Computed values

r²SCAN predicts that BiSeO in I4/mmm has a lowest zone-center optical phonon frequency (negative if imaginary) of 50.70 cm⁻¹.
MS2 gives HfPt₃B in Pm3̄m a formation energy per atom of -0.38 eV per atom.
GGA-PBEsol predicts that Cd₆STe₅ in P3̄m1 has a lowest zone-center optical phonon frequency (negative if imaginary) of -33.09 cm⁻¹.
PET-OMat-S (machine-learned potential) gives CaIr₂SiGe in I4mm (biaxially strained by +2% in the (100) plane, cell otherwise fixed) an energy difference ΔE with respect to the unstrained lattice of 11.55 meV/atom and an average in-plane normal stress (+ tensile, − compressive) of 4.988 GPa.